DFT results

wurtzite CdS in P6_3mc, No. 186, Ge_Cd, 1/18 substitution
functional: MACE-MPA-0 (machine-learned potential)
ΔE_sub: 1.54 eV

InGaSe3 in C2/m, sheet, 2 layers
functional: PBEsol+D3(BJ)
remark: doubtful
harmonic average of the effective mass of holes over crystal directions: 2.021 m_e

Y2Ga2Se in R-3m, No. 166, I_Se, 1/7 substitution
functional: HSEsol
D(E) averaged from about 0.4 eV below to about 0.4 eV above EF: 0.182 states/eV per atom

CaCu3AuAl8 in C2/m
functional: r²SCAN
enthalpy of formation: -0.31 eV per atom